DFT results

MnPdSi2Y (space group I-4m2, no. 119), (100) facet, film 6.0 angstroms in thickness | r2SCAN | density of states within about 0.2 eV of the Fermi level 0.525 states/eV per atom | spin polarisation near the Fermi level 5.85 % | largest spin moment on one atom 3.877 μB
AsN2SZr4 (space group P-6m2, no. 187) | r2SCAN | lattice constant a 3.428 Å | lattice constant c 12.11 Å | density 6.737 g/cm³ | mean distance to the nearest neighbour 2.404 Å | shortest distance between two atoms 2.302 Å